compound; space group; system; theory; remark; result
Ge–Si oxidation reaction between HO2⁻ and the Ge(OH)F2–SiH3 molecular cluster model of SiGe in aqueous solution; -; 3 additional explicit water molecules, 1 M etchant, stepwise oxidation; PBE0-D3(BJ)/SMD//B3LYP-D4; this method missed its lab check; "Gibbs energy change ΔG for forming the prereaction complex from the separated reactants at 25 °C -14.6 kJ mol⁻¹; Gibbs free energy of the first transition state (Ge-O bond formation and 2 H transfers) relative to the separated reactants at 25 °C 12.5 kJ mol⁻¹; ΔG for forming the first intermediate, an adduct, from the separate reactants at 25 °C 12.0 kJ mol⁻¹; G_rel of Int2 (bond cleaved without replacement, T = 25 °C, isolated reactants as zero) -90.0 kJ mol⁻¹; Gibbs energy of the third transition state relative to the separated reactants (2 Ge-O bonds form and O-O breaks, 25 °C) -38.1 kJ/mol; ΔG_PC relative to isolated reactants (T = 25 °C) -486.2 kJ mol⁻¹"
GaN; -; complex formed by a substitutional Sc impurity at the Ga site and a substitutional Cd impurity at the Ga site, charge 0, spin 1/2, about Cs symmetry, nucleus: N with 2 Ga at 1.89 Å, 1 Sc at 2.04 Å and 1 Cd at 2.14 Å, 3.49 Å from the atom with the most spin; DD-PBE0 on HSE06 geometries; -; "isotropic ¹⁴N hfcc 1.25 MHz; axial part b of the ¹⁴N hyperfine interaction (A∥ = a_iso + 2b) 3.52 MHz; quadrupolar coupling constant C_Q for nitrogen-14 -1.32 MHz; spin density integrated over the atom's Voronoi cell 0.066 electrons"
a-In-Ga-O (cation ratio In:Ga = 2:1); -; "O atom (neighbours Ga at 2.08 Å (which has 5 O), In at 2.17 Å (4 O), In at 2.25 Å (5 O), In at 2.32 Å (6 O); 3.05 Å from the defect) at an O vacancy (charge +2; the missing O was bonded to 3 In; nearest metals In at 2.3 Å, In at 2.6 Å, Ga at 2.9 Å, In at 3.3 Å and Ga at 3.4 Å), 1 eV line broadening, absolute energy scale set by the measured peak of ZnO"; LAK with a full core hole on r2SCAN geometries; "such values missed their lab check; a learned potential made the glass"; "rising-edge energy at 0.25 Mb in the O K-edge absorption spectrum 530.60 eV; center of mass of the O K-edge XAS spectrum between 528 and 548 eV 538.02 eV; O K-edge NEXAFS peak position (1st of 3) 532.1 eV; O K-edge XAS peak position (peak 2 of 3) 534.2 eV; energy of the 3rd of 3 peaks in the O K-edge XAS spectrum 539.5 eV"
gas-phase dissociation V(NtBu)Cl3 → V(NtBu)Cl2 + Cl; -; -; ωB97M-V//ωB97X-D3(BJ); "not checked against measurements; the double hybrid and the other functionals disagree"; bond dissociation energy at 0 K 3.27 eV
TiSi2; Cmcm; diffusion of interstitial P, resting state: P_Si + kicked-out Si; RPBE on rescaled r2SCAN geometries; "not checked against measurements; the lowest interstitial has a host atom off its site, which may take a high barrier to reach; in the undisturbed crystal it would dissolve less, bind to vacancies more strongly and perhaps move faster; a lower path may have been missed; reaching this path from the most stable site may cost more"; "E_m in the (010) plane (w/o ZPE) 1.15 eV; diffusion barrier in the (010) plane with r2SCAN zero-point correction 1.14 eV"
Si(100)-(2×1), with one F on each dimer atom; -; "C atom (bonded to 3 H and N; C-N 1.47 Å; one of 3 alike) of intact adsorbed HfCp(NMe2)3, coverage 0.85 per nm²"; r2SCAN+rVV10; "partly dissociated, with a bond stretched by over 18%; at best metastable, as a reacted form is lower"; "C-H bond length (min) 1.09 angstrom; max. C-H bond distance 1.10 angstrom; height above the topmost non-hydrogen atom of the adsorbate-free surface 0.2 angstrom"
W; Im-3m; C-O interstitial pair, supercell with 108 lattice sites; RPBE on rescaled r2SCAN geometries; "not checked against measurements; the interaction reaches far, so further shells and periodic images may matter"; binding energy of the lowest-energy configuration found (positive = attractive) 0.537 eV
Co_4/SiO2(101) (α-cristobalite, 2.4 OSiMe3 nm⁻², 2.4 OH nm⁻²); -; lowest-energy 3D or upright configuration; r2SCAN+rVV10; "may include a change of the surface itself; an atom lies within the surface"; "minimum Co–Co distance within the cluster 2.20 angstrom; min. distance to a surface oxygen atom 1.95 angstrom; Σq_Bader over the cluster atoms 0.67 e; net Hirshfeld spin moment of the cluster 8.0 Bohr magnetons; metal–support adhesion energy of the whole cluster, with the free cluster held in its adsorbed shape (positive if bound) 2.27 eV"
clean (0001) surface of titanium; -; "surface Ti atom (bonded to 10 Ti, and to Si of the adsorbate; 0.3 Å below the adsorbate-free surface's top heavy atom) beside the adsorbed product of the step SiH4 → SiH3* + H*, adsorption density 0.84 nm⁻²"; PBEsol ΔSCF on r2SCAN+rVV10 geometries; "its lab check passed, but had no case like this; the product may have lower forms"; "Ti 2p3/2 BE (vs. E_F, one-point calibration to experiment) 453.38 eV; titanium 2p3/2 core-electron binding energy shift (ΔCEBE) from the same level in the substrate -0.36 eV"
3C-SiC; F-43m; Al on Si's site next to B on Si's site, 3C polytype, charge -1, Cs symmetry, local vibrational mode: the 2nd highest of 2, mainly a stretch of C-B, in a phonon gap; HSE06 at r2SCAN's lattice; its lab check passed, but had no case like this; wave number within the harmonic approximation 715 cm^-1
zinc-blende BP; -; Al interstitial defect, charge state +2, 1 unpaired electron, free-carrier scattering neglected, defect concentration 1 × 10²⁰ cm⁻³; r2SCAN + T-matrix and Boltzmann transport; "this method missed its lab check on dopants that give free carriers; leaves out scattering by the defect's spin or reorientation; the force constants are rough; sensitive to a small gap between the defect's levels"; "lattice thermal conductivity at 300 K with a boundary scattering length of 20 nm 25.3 W/m-K; lattice thermal conductivity at 300 K with a boundary scattering length of 100 nm 55.4 W/m-K; lattice thermal conductivity at 300 K with a boundary scattering length of 1000 nm 113 W/m-K"
hafnon (HfSiO4); -; complex formed by a substitutional Y impurity at the Hf site and a substitutional P impurity at the Si site, charge +1, spin 1/2, about Cs symmetry, nucleus: O with 1 Si at 1.60 Å and 2 Hf at 2.13 to 2.29 Å, 2.67 Å from the atom with the most spin, mean of 2 alike; DD-PBE0 on HSE06 geometries; -; "¹⁷O hyperfine coupling (A_xx + A_yy + A_zz)/3 -3.02 MHz; uniaxial hyperfine constant b of the oxygen-17 nucleus (A∥ = a + 2b) -9.33 MHz; spin density integrated over the atom's Voronoi cell 0.051 electrons"
the reaction CH3OH* → CH3O* + H* on Ru(10-15) precovered with 5.9 C2H5 per nm²; -; 1.35 nm² cell; rev-vdW-DF2; "this method missed its lab check on clean surfaces' barriers; the layer has a lower arrangement that the search missed; the search may have missed a lower arrangement of the layer"; "energy barrier for the surface reaction from the adsorbed initial state 0.65 eV; difference in gas-referenced transition-state energy between the covered and clean surfaces (covered − clean) 0.74 eV"
a-Ga-Zn-O (cation ratio Ga:Zn = 5:1); -; "Ga atom (with a share of the trapped electrons; neighbours O at 1.86, 1.91 and 1.93 Å; nearest metal Ga at 2.54 Å; 3.04 Å from the defect) at interstitial H (charge -1; as a hydroxyl; nearest metals Ga at 2.3 Å, Ga at 2.3 Å, Zn at 3.0 Å, Ga at 3.0 Å and Ga at 3.1 Å)"; HSE06 on r2SCAN geometries; "such values missed their lab check; a learned potential made the glass; the structure isn't a minimum in HSE06; metals trap two of the electrons"; "NQCC C_Q for Ga-71 -18.7 MHz; quadrupolar asymmetry 0.42"
ordered Mg0.75Cd0.25Te; P-43m; P interstitial defect, alloy with ordered site occupancies; HSE06; "a lower state may be missing; a charge may not be stable; this method missed its lab check on levels"; "E_ZPL (electron capture, initial charge 0) 1.45 eV; Franck-Condon shift d_FC for capture of an electron by a center of charge 0 0.34 eV; mean energy of the phonons coupled to electron capture by a center of charge 0 31 meV; HR factor S, lower limit (e⁻ capture, charge state 0) 11.1; classical NMP barrier (e⁻ capture, initial charge state 0) 0.89 eV; vertical emission energy for radiative electron capture by the 0 state 1.11 eV"
the reaction Mo(C6H6)2* → Mo(C6H6)* + C6H6* on Si-terminated tetragonal MoSi2(112) precovered with 19.4 Mo per nm²; -; 1.65 nm² cell; optB88-vdW//rev-vdW-DF2; "the same calculation in rev-vdW-DF2 missed its lab check on clean surfaces' barriers; the surface itself rearranges; an adsorbed state may be short-lived; the barrier may be far too high, as the path may not begin at the reactant's lowest pose; only an estimate, as no saddle converged"; energy barrier for the surface reaction from the adsorbed initial state 1.83 eV
InSb (F-43m) with Mg on 1.56% of the In sites (2.3×10²⁰ cm⁻³); -; periodic array of neutral dopants, at the undoped r2SCAN+rVV10 lattice, no spin-orbit coupling; TASK on r2SCAN geometries; not checked against measurements; "relative band velocity at E_F (doped/undoped, with the dopant-array band-folding correction) 0.98; retained spectral weight (unfolded band, Fermi surface) 99 %; site-projected band weight on Mg (Fermi surface) 0.1 %; site-projected band weight at the Fermi surface (replaced atom, before doping) 0.3 %"
clean (100)-oriented MgO surface; -; "surface Mg atom (bonded to 5 O, and to N of the adsorbate; 0.1 Å above the adsorbate-free surface's top heavy atom) beside intact adsorbed SiH3(NMe2), adsorption density 0.71 nm⁻²"; r2SCAN ΔSCF on r2SCAN+rVV10 geometries; its lab check passed, but had no case like this; "magnesium 2p3/2 core-electron binding energy shift (ΔCEBE) from the same level in the substrate 0.63 eV; initial-state Mg 2p3/2 chemical shift referenced to the substrate signal 0.52 eV; final-state term of ΔE_B(Mg 2p3/2) relative to the substrate peak 0.11 eV"
amorphous Ga-Zn oxide (Ga:Zn = 1:5); -; "Zn atom (with a share of the trapped electrons; neighbours O at 2.03, 2.08 and 2.10 Å; nearest metal Zn at 2.44 Å; 1.54 Å from the defect) at an O vacancy (charge 0; the missing O was bonded to 4 Zn; nearest metals Zn at 1.5 Å, Zn at 1.7 Å, Zn at 2.4 Å, Zn at 2.9 Å and Zn at 3.0 Å)"; LAK on r2SCAN geometries; "such values missed their lab check; a learned potential made the glass; includes a lasting rearrangement of the glass"; "electric quadrupole interaction constant C_Q(⁶⁷Zn) -10.0 MHz; quadrupolar asymmetry 0.59"
amorphous In-Ga-Zn oxide (In:Ga:Zn = 3:1:1); -; "O atom (of a hydroxyl; neighbours Zn at 2.09 Å (which has 4 O), In at 2.19 Å (6 O), In at 2.36 Å (6 O); H at 0.987 Å; 0.99 Å from the defect) at interstitial H (charge -1; as a hydroxyl; nearest metals Zn at 2.5 Å, Ga at 2.7 Å, In at 2.7 Å, Zn at 2.7 Å and In at 2.9 Å)"; LAK on r2SCAN geometries; "such values missed their lab check; a learned potential made the glass; it may ionize in a larger cell; metals trap two of the electrons, and in HSE06 such forms are almost never as stable as charge +1"; "¹⁷O NMR quadrupolar coupling parameter C_Q -6.20 MHz; quadrupolar asymmetry 0.56"
AlAs; F-43m; Cu on Al's site at the As core of the 30° Shockley partial, Burgers vector 1/6⟨112⟩, line along ⟨110⟩, glide plane (111), core structure: glide set, with its core atoms paired along the line, one defect per 16.1 Å of line; r2SCAN; "this method missed its lab check in Si; includes the potential of a charged line, which depends on the cell"; "E_b to the dislocation (q = -1, E_b > 0 attractive) 0.89 eV; E_b to the dislocation (q = -2, E_b > 0 attractive) 0.75 eV"
acid hydrolysis of the Mo–O bond in the MoO3 cluster model MoO2(OH)-OMoO2OH by aqueous H3O⁺; -; hydrolysis, 1 extra explicit water, 1 M etchant; ωB97M-V/C-PCM//B3LYP-D4; "this method missed its lab check; the change with temperature is unreliable; rough, as its top isn't a saddle; the metal has fewer neighbors than in many solids, so may react far more easily than its film; the metal may hold too few waters; with so few waters the barrier may be far off; ωB97M-V's barriers on metals are below measured ones; forms with a further bridge, which can be much lower, were left out"; "base-10 logarithm of the per-bond Eyring rate in s⁻¹ at 80 °C and an etchant concentration of 1 mol L⁻¹ 0.7; base-10 logarithm of the per-bond Eyring rate in s⁻¹ at 160 °C and an etchant concentration of 1 mol L⁻¹ 1.4"
a-In-Ga-O (cation ratio In:Ga = 1:2); -; "Ga atom (bonded to 4 O; to 5 O without the defect; 3.27 Å from the defect) at interstitial H (charge -1; as H on metal; nearest metals Ga at 1.5 Å, Ga at 2.8 Å, Ga at 3.0 Å, Ga at 3.3 Å and In at 3.4 Å)"; r2SCAN; "not checked against measurements; a learned potential made the glass; usually not the lowest form at this charge; without the cell's charged background, about 0.2 eV higher per unit of positive charge; with the core hole its sign may differ"; "initial-state contribution to the Ga 1s binding energy shift from the average over Ga atoms in the defect-free film 0.02 eV; initial-state chemical shift of the Ga 1s XPS binding energy from the same atom's defect-free value -0.07 eV"
isolated slab with 6 metal-atom layers built from bulk P42/nmc ZrO2 in the (101) orientation; -; indexed to lattice parameters 3.6, 3.6 and 5.2 Å, clean slab, each 45 Å² surface cell containing 1 O vacancy and 2 Sc on outermost-layer Zr sites; r2SCAN on r2SCAN+rVV10 geometries; "the same calculation in r2SCAN+rVV10 missed its lab check; the doped film is only metastable with the dopants in the middle; includes a rearrangement of a face with the dopants in the middle"; segregation energy relative to the film midplane, with E_seg < 0 meaning segregation is favourable -0.492 eV per Sc